Computed values

| formula | symmetry | theory | formation energy per atom [eV per atom] |
|---|---|---|---|
| tetragonal Zr2O3Se | P4/nmm | r2SCAN+rVV10 | -3.21 |
| orthorhombic HfLiCsTe3 | Cmcm | r2SCAN+rVV10 | -1.16 |
| rhombohedral Rh2InNiO6 | R3 | r²SCAN | -1.14 |
| trigonal Ti2O2N | P-3m1 | r²SCAN | -2.64 |